Task: estimate the HSE06 on r2SCAN geometries result for the 90 O atoms in gallium zinc oxide (amorphous, 1 Ga per 1 Zn) (quenched, defect-free, sample ID 4) (remark: such values missed their lab check; a learned potential made the glass).
Answer: mean abs(C_Q) of O-17 over all sites 4.28 MHz, mean abs(C_Q) of ¹⁷O (54 sites, O–metal CN = 3) 5.17 MHz and mean abs(C_Q) of ¹⁷O (36 sites, O–metal CN = 4) 2.94 MHz